Calculations on the (104) surface of Cs4AuCl3 [P4/mmm] with r²SCAN+rVV10 yield an E_ads of intact H2 with the calculation's own functional of -0.10 eV.
With r²SCAN+rVV10, we obtain for the (100) AuSbTe surface [C2/m, #12] an E_ads of intact H2 with the calculation's own functional of -0.07 eV.